Ti3Se4Te2 (space group P-3m1), neutral selenium vacancy (site 1 of 2), 36-atom cell, from the pure elements by PBE+D3(BJ) => formation energy 3.10 eV
Mg4S2SeTe (space group P3m1), neutral magnesium vacancy (next to 3 S and 1 Te), 32-atom cell, from the pure elements by SevenNet-l3i5 (machine-learned potential) => formation energy 3.93 eV
Fe4SbAs (space group P4mm), neutral iron vacancy (next to 4 As, 4 Fe and 1 Sb), 24-atom cell, from the pure elements by DFT-PBEsol => formation energy -0.08 eV
MgPb3O4 (magnesium lead oxide) (space group P4mm), neutral oxygen vacancy (2-fold site), 32-atom cell, from the pure elements by DFT (LDA) (remark: doubtful: it includes the strain energy of another functional's geometry) => formation energy 5.00 eV
GeSi2N4 (space group P21/m), neutral Ge vacancy, 28-atom cell, from the pure elements by DFT-PBE (remark: doubtful: it includes the strain energy of another functional's geometry) => formation energy 8.86 eV
R8 Si (space group R-3), neutral Si vacancy (site 2 of 2), under -1% of biaxial strain in the (0001) plane, 32-atom cell, from the pure elements by TPSS (remark: doubtful: it includes the strain energy of another functional's geometry) => formation energy 2.32 eV
Hf3SSe4Te (space group P3m1), neutral Se vacancy (site 2 of 4), 36-atom cell, from the pure elements by optB88-vdW (remark: doubtful: it includes the strain energy of another functional's geometry) => formation energy 3.84 eV
Mo4S7Se (space group Pm), neutral molybdenum vacancy (site 2 of 4), 24-atom cell, from the pure elements by optB86b-vdW (remark: doubtful: it includes the strain energy of another functional's geometry) => formation energy 5.86 eV
CdZn2O3 (cadmium zinc oxide) (space group P3m1), neutral oxygen vacancy (next to 4 Zn), 24-atom cell, from the pure elements by MACE-MPA-0+D3(BJ) (machine-learned potential) => formation energy 4.39 eV
intermetallic FeCoNi6 (space group P4/mmm), neutral nickel vacancy (next to 2 Co, 2 Fe and 8 Ni), 32-atom cell, from the pure elements by PET-OMat-S (machine-learned potential) => formation energy 1.69 eV
Mg (space group R-3m), neutral single vacancy (site 1 of 2), 27-atom cell, from the pure elements by DFT-PBE => formation energy 0.86 eV
MgCd4Se5 (magnesium cadmium selenide) (space group Cm), neutral selenium vacancy (site 1 of 5), 30-atom cell, from the pure elements by PET-OMat-S+D3(BJ) (machine-learned potential) => formation energy 2.91 eV
ZrSiC2 (space group Pmc21), neutral carbon vacancy (4-fold site), 32-atom cell, from the pure elements by DFT-PBE => formation energy 0.98 eV
VNiSi (space group F-43m), neutral V interstitial, 24-atom cell, from the pure elements by MACE-MPA-0 (machine-learned potential) => formation energy 0.16 eV
intermetallic ZrCoBi (space group F-43m), neutral antisite bismuth on the cobalt sublattice, 24-atom cell, from the pure elements by DFT-r2SCAN => formation energy 7.28 eV
HfSiC2 (space group Cmc21), neutral C vacancy (next to 3 Hf and 1 Si), under +1.5% of biaxial strain in the (10-10) plane (on the ordered crystal's own axes), 32-atom cell, from the pure elements by DFT-PBEsol => formation energy 1.25 eV
cristobalite-like BPO4, neutral oxygen vacancy, 30-atom cell, from the pure elements by DFT-PBEsol => formation energy 4.59 eV
Sc2AuGaTe5 (scandium gold gallium telluride) (space group P3m1), neutral antisite scandium on the gold sublattice, 36-atom cell, from the pure elements by PET-OMAD-S (machine-learned potential) (remark: doubtful: it includes the strain energy of another functional's geometry) => formation energy -3.28 eV
Ti3Co3GeSi2 (space group P31m), neutral titanium vacancy, 27-atom cell, from the pure elements by DFT (LDA) (remark: doubtful: it includes the strain energy of another functional's geometry) => formation energy 3.41 eV
HgZn4S3Se2 (space group Cm), neutral antisite selenium on the sulfur sublattice (site 3 of 3), 30-atom cell, from the pure elements by DFT-PBEsol => formation energy 0.28 eV
In6PtGe2O9 (space group Fm-3m), neutral oxygen vacancy (14-fold site), 36-atom cell, from the pure elements by MACE-MPA-0 (machine-learned potential) => formation energy 2.92 eV
K2PtC2 (potassium platinum carbide) (space group P-3m1), neutral oxygen interstitial defect, 30-atom cell, from the pure elements by DFT-r2SCAN => formation energy -0.62 eV
HfSSe (space group P3m1), neutral selenium vacancy (site 2 of 3), 36-atom cell, from the pure elements by PBE+D3(BJ) => formation energy 3.77 eV
cinnabar-type HgSe, neutral antisite selenium on the mercury sublattice, 24-atom cell, Se-rich by DFT-PBE (remark: doubtful: it includes the strain energy of another functional's geometry) => formation energy 0.84 eV
Al3PAs2 (space group P3m1), neutral lithium interstitial defect, 24-atom cell, from the pure elements by PBEsol+D3(BJ) (remark: doubtful: it includes the strain energy of another functional's geometry) => formation energy 0.14 eV
intermetallic Al3In (space group R-3m), neutral antisite indium on the aluminum sublattice, under -1.5% of biaxial strain in the (111) plane, 36-atom cell, In-rich by DFT-PBE => formation energy 0.53 eV
Mg4SSe3 (space group Pm), neutral S vacancy, 32-atom cell, from the pure elements by MACE-MPA-0 (machine-learned potential) => formation energy 4.55 eV
Ga4Te2SeS (space group P3m1), neutral gallium vacancy (site 1 of 4), 32-atom cell, from the pure elements by r2SCAN+rVV10 (remark: doubtful: it includes the strain energy of another functional's geometry) => formation energy 2.17 eV
PbSnSeTe (space group R3m), neutral lead vacancy, 28-atom cell, from the pure elements by rev-vdW-DF2 => formation energy 1.88 eV
CaAlAs (calcium aluminum arsenide) (space group P3m1), neutral arsenic vacancy, 27-atom cell, from the pure elements by vdW-DF-cx (remark: doubtful: it includes the strain energy of another functional's geometry) => formation energy 2.36 eV
smithsonite (ZnCO3), neutral native carbon interstitial, 40-atom cell, from the pure elements by PET-OMat-S+D3(BJ) (machine-learned potential) => formation energy 4.68 eV
Ge7Si5 (space group Cm), neutral germanium vacancy (site 7 of 7), 36-atom cell, Ge-rich by PET-OMat-S (machine-learned potential) => formation energy 3.25 eV